Formula; Space group; Functional; net magnetization [μ_B/atom]
Ni2VO4F; C2/c, monoclinic; r²SCAN+U; 0.0
Li3Ti3Ta2Co5Ge5; R3m; r2SCAN; 0.0